| Formula | Symmetry | Functional | Isotropic shear modulus μ (Hill approximation) [GPa] | Young's modulus (Voigt–Reuss–Hill average) [GPa] | Isotropic Poisson ratio (VRH) |
|---|---|---|---|---|---|
| MoWP3As | Cm | PET-OMAD-S (machine-learned potential) | 102.8 | 257.6 | 0.253 |